Calculations on cobalt(II) telluride (CoTe) [P63/mmc] with r²SCAN yield a mean atomic volume of 18.7 Å^3/atom.
Calculations on Mg3NiO4 [Pm-3m] with r2SCANh yield a mean atomic volume of 9.1 Å^3/atom.
With r²SCAN, we obtain for Zr5Si3H [P63/mcm] a mean atomic volume of 17.4 Å^3/atom.